[r2SCAN] Li3PO4 (space group I-42m), (110) surface: semilocal ionisation energy = 5.98 eV, semilocal electron affinity = -0.83 eV
[r2SCAN] (010)-oriented Gd₂ScGaO₆ surface (space group P2₁/c), against: GaN: semilocal ionisation energy = 6.69 eV, semilocal electron affinity = 1.82 eV
[r2SCAN] (0001)-oriented Na₂Th₈(CN₂)₅N₈ surface (space group R3̄m): semilocal ionisation energy = 1.99 eV, semilocal electron affinity = -0.18 eV
[r2SCAN+U] (112)-oriented La₂NiGeO₆ surface (space group P2₁/c), against: GaAs: semilocal ionisation energy = 6.21 eV, semilocal electron affinity = 2.57 eV
[r2SCAN+rVV10] (0001)-oriented BaSrCdMoO₆ surface (space group R3̄), against: GaAs (remark: about 1.2 eV more on a face of like energy): semilocal ionisation energy = 5.06 eV, semilocal electron affinity = 2.31 eV
[r2SCAN+rVV10] (001)-oriented Sr₄YAlO₆Cl₂ surface (space group Pmma): semilocal ionisation energy = 5.96 eV, semilocal electron affinity = 1.65 eV
[r2SCAN+rVV10] Nb2O5 (space group Pmmn), (001) surface (remark: about 1.7 eV less on a face of like energy): semilocal ionisation energy = 8.65 eV, semilocal electron affinity = 6.02 eV [measured: Nb2O5 (phase not stated): ionisation energy = 7.79 eV, electron affinity = 4.25 eV]
[r2SCAN+rVV10] CsMg2SbTe (space group P-3m1), (01-12) surface: semilocal ionisation energy = 3.38 eV, semilocal electron affinity = 2.18 eV
[r2SCAN+rVV10] (0001)-oriented TlNdSe₂ surface (space group R3̄m) (remark: 4f levels left out): semilocal ionisation energy = 3.90 eV, semilocal electron affinity = 2.74 eV
[r2SCAN+rVV10] (101̄)-oriented ordered Na₃Sr₀.₅Ca₀.₅BiO₅ surface (space group C2), against: water (remark: a learned potential puts a cut that couldn't be used 0.16 J/m² lower): semilocal ionisation energy = 5.10 eV, semilocal electron affinity = 3.19 eV
[r2SCAN+rVV10] Cs2HfI4Br2 (space group C2/m), (11-1) surface, against: water (remark: about 0.4 eV more on a face of like energy): semilocal ionisation energy = 5.76 eV, semilocal electron affinity = 3.30 eV
[r2SCAN+rVV10] (101̄1)-oriented CaAs₂O₆ surface (space group P3̄1m): semilocal ionisation energy = 8.26 eV, semilocal electron affinity = 3.75 eV
[r2SCAN+rVV10] (100)-oriented K₃Al₂SbTe₃ surface (space group C2) (remark: about 1.3 eV more on a face of like energy): semilocal ionisation energy = 2.52 eV, semilocal electron affinity = 0.58 eV
[r2SCAN+rVV10] (0001)-oriented GaGeAsO₆ surface (space group P312): semilocal ionisation energy = 9.18 eV, semilocal electron affinity = 6.55 eV
[r2SCAN+rVV10] HgPdF6 (space group R-3), (01-12) surface, atoms: as cut: semilocal ionisation energy = 9.11 eV, semilocal electron affinity = 7.00 eV
[r2SCAN+rVV10] (011̄2)-oriented BeCO₃ surface (space group P3₁21): semilocal ionisation energy = 8.21 eV, semilocal electron affinity = 1.54 eV
[r2SCAN+rVV10] Sr2BiAlO6 (space group P21/c), (110) surface, against: water (remark: from the mean of two faces 1.9 eV apart; about 1.7 eV more on a face of like energy; a learned potential puts a cut that couldn't be used 0.31 J/m² lower): semilocal ionisation energy = 5.27 eV, semilocal electron affinity = 3.68 eV
[r2SCAN+rVV10] (0001)-oriented HgTiTeO₆ surface (space group P312): semilocal ionisation energy = 7.12 eV, semilocal electron affinity = 5.44 eV
[r2SCAN+rVV10] Mg3Mn2(CN2)5 (space group C2/m), (100) surface, against: CdTe: semilocal ionisation energy = 4.63 eV, semilocal electron affinity = 2.31 eV
[r2SCAN+rVV10] (001)-oriented RbSi₃BP₄ surface (space group P2₁/m): semilocal ionisation energy = 1.70 eV, semilocal electron affinity = -0.09 eV
[r2SCAN+rVV10] (011̄2)-oriented CaCN₂ surface (space group R3̄m): semilocal ionisation energy = 4.92 eV, semilocal electron affinity = 1.00 eV
[r2SCAN+rVV10] (100)-oriented La₃Sc₂AsS₆ surface (space group Cmc2₁): semilocal ionisation energy = 3.64 eV, semilocal electron affinity = 2.68 eV
[r2SCAN+rVV10] HgGa2Se2S2 (space group P-4m2), (001) surface: semilocal ionisation energy = 6.60 eV, semilocal electron affinity = 6.02 eV
[r2SCAN] (100)-oriented CsY₂CuTa₄O₁₄ surface (space group P2₁/c): semilocal ionisation energy = 2.11 eV, semilocal electron affinity = 0.54 eV
[r2SCAN] Bi₃(TeO₆)(BO₃) (space group P6₃), (112̄0) slab: semilocal ionisation energy = 6.31 eV, semilocal electron affinity = 2.98 eV
[r2SCAN+rVV10] Li2(NH3)Te (space group C2/m), (001) surface: semilocal ionisation energy = 2.60 eV, semilocal electron affinity = 0.04 eV
[r2SCAN+rVV10] (0001)-oriented Cd₃S₂Cl₂ surface (space group R3̄m): semilocal ionisation energy = 6.98 eV, semilocal electron affinity = 5.25 eV
[r2SCAN+rVV10] NaBiTiO4 (space group P21/c), (100) surface, against: CdTe: semilocal ionisation energy = 5.25 eV, semilocal electron affinity = 2.17 eV
[r2SCAN+rVV10] (001)-oriented Ba₆Al₂TeO₁₂ surface (space group Fmmm): semilocal ionisation energy = 2.96 eV, semilocal electron affinity = -0.04 eV
[r2SCAN+rVV10] HgHSF (space group P21/m), (100) surface: semilocal ionisation energy = 6.62 eV, semilocal electron affinity = 3.64 eV
[r2SCAN+rVV10] (111̄)-oriented Ga(OH)₂F surface (space group P1̄), against: InP (remark: about 0.5 eV less on a face of like energy): semilocal ionisation energy = 9.30 eV, semilocal electron affinity = 4.61 eV
[r2SCAN+rVV10] (010)-oriented NaGaTi₂O₆ surface (space group Cmcm): semilocal ionisation energy = 5.77 eV, semilocal electron affinity = 2.25 eV